Computed values

InGaZnO4 (amorphous, low density, 4.75 g/cm³), O atom (bonded to 2 In and 1 Ga at 1.84 to 2.15 Å), defect-free, quenched sample 2 | r2SCAN with semicore states (remark: such values missed their lab check; a learned potential made the glass) | ¹⁷O C_Q 5.75 MHz
non-crystalline Ga2O3, O atom (bonded to 3 Ga; 3.33 Å from the defect) at an O vacancy (charge +2; the missing O was bonded to 3 Ga; nearest metals Ga at 2.1 Å, Ga at 2.4 Å, Ga at 3.0 Å, Ga at 3.2 Å and Ga at 3.5 Å) | HSE06 on r2SCAN geometries (remark: such values missed their lab check; a learned potential made the glass; the structure isn't a minimum in HSE06; includes a lasting rearrangement of the glass) | ¹⁷O C_Q 4.80 MHz